DFT results

When Hg2 Mo1 P2 S2 [P3m1] is calculated with r²SCAN+rVV10, the density is 7.03 g/cm³, the energy above competing phases is 32 meV/atom, the cohesive energy is 3.36 eV/atom and the states at Fermi level is 0.11 per eV per atom. When Ca1 Co1 Ru2 Si2 [Cmmm] is calculated with r2SCAN, the density is 6.46 g/cm³, the energy above competing phases is 177 meV/atom, the cohesive energy is 5.27 eV/atom and the states at Fermi level is 0.56 per eV per atom. We ran r2SCAN on TiFeAs [I4/mmm] and found that its density is 6.86 g/cm³, its cohesive energy is 4.77 eV/atom and its states at Fermi level is 0.48 per eV per atom. We ran r2SCAN on Be1 Hf1 Rh2 [Fm$\bar{3}$m] and found that its density is 11.53 g/cm³, its cohesive energy is 6.08 eV/atom and its states at Fermi level is 0.11 per eV per atom. When Be1 Cl4 Li1 Na1 [Ama2] is calculated with PBE, the density is 1.90 g/cm³, the energy above competing phases is 23 meV/atom and the cohesive energy is 3.42 eV/atom. We ran r2SCAN on Hf1 Ir2 Pd1 [P4/mmm] and found that its density is 18.01 g/cm³, its cohesive energy is 6.95 eV/atom and its states at Fermi level is 0.56 per eV per atom. We ran r²SCAN+rVV10 on Cr1 In1 Se3 [R3m] and found that its density is 5.48 g/cm³, its energy above competing phases is 45 meV/atom and its cohesive energy is 3.61 eV/atom. When Au1 Li1 P2 Sr2 [Pmma] is calculated with r²SCAN+rVV10, the density is 5.47 g/cm³, the energy above competing phases is 18 meV/atom and the cohesive energy is 3.82 eV/atom. When NaLi2VO4 [Pmn21] is calculated with PBE, the density is 2.61 g/cm³, the energy above competing phases is -1 meV/atom and the cohesive energy is 5.09 eV/atom. We ran r2SCAN on La2SbI2 [P-3m1] and found that its density is 5.29 g/cm³, its energy above competing phases is -55 meV/atom, its cohesive energy is 4.25 eV/atom and its states at Fermi level is 0.38 per eV per atom. When Co3 Na1 O6 [C2/m] is calculated with r2SCAN, the density is 4.37 g/cm³, the energy above competing phases is 7 meV/atom and the cohesive energy is 4.58 eV/atom. We ran r2SCAN on B1 C2 Sc1 [Amm2] and found that its density is 3.67 g/cm³, its energy above competing phases is 525 meV/atom, its cohesive energy is 6.37 eV/atom and its states at Fermi level is 0.26 per eV per atom. We ran r2SCAN on Li2Y2MoO5 [P-1] and found that its density is 5.34 g/cm³ and its cohesive energy is 5.75 eV/atom. When gamma-zirconium monohydride [P4$_{2}$/mmc] is calculated with PBE, the density is 5.84 g/cm³, the energy above competing phases is -1 meV/atom, the cohesive energy is 4.66 eV/atom and the states at Fermi level is 0.52 per eV per atom. When Au1 Cs2 I6 Li1 [I4/mmm] is calculated with r²SCAN+rVV10, the density is 5.04 g/cm³, the energy above competing phases is 52 meV/atom and the cohesive energy is 2.57 eV/atom. We ran rev-vdW-DF2 on Br6 Ta1 Tl1 [F$\bar{4}$3m] and found that its density is 5.18 g/cm³ and its energy above competing phases is 30 meV/atom. We ran r2SCAN on Ir1 Mn1 [Pnma] and found that its density is 14.95 g/cm³, its energy above competing phases is 125 meV/atom, its cohesive energy is 5.52 eV/atom and its states at Fermi level is 0.45 per eV per atom. We ran r2SCAN on Ba2 O8 Si2 Zr1 [P4bm] and found that its density is 4.60 g/cm³, its energy above competing phases is 25 meV/atom and its cohesive energy is 6.55 eV/atom. We ran r²SCAN+D4 on HgI2 [Cmc21] and found that its density is 6.14 g/cm³ and its energy above competing phases is -69 meV/atom. When HgI2 (Cmc21) is measured, the density is 6.094 g/cm³ (β (yellow, orthorhombic)). When IrTeI [F-43m] is calculated with r²SCAN+D4, the density is 8.36 g/cm³. When Ba1 Co1 Mn1 O1 S2 [Pmm2] is calculated with r2SCAN, the density is 4.35 g/cm³ and the cohesive energy is 4.75 eV/atom. When α-GeTe [R3m] is calculated with r²SCAN+D4, the density is 5.94 g/cm³. Experiment gives it a density of 6.14 g/cm³. When TiNbSb [I4/mmm] is calculated with PBE, the density is 7.38 g/cm³, the energy above competing phases is 21 meV/atom, the cohesive energy is 5.37 eV/atom and the states at Fermi level is 0.75 per eV per atom. When Cl2 F12 Mg3 Zr2 [C2/m] is calculated with r2SCAN, the density is 2.83 g/cm³, the energy above competing phases is 36 meV/atom and the cohesive energy is 5.22 eV/atom.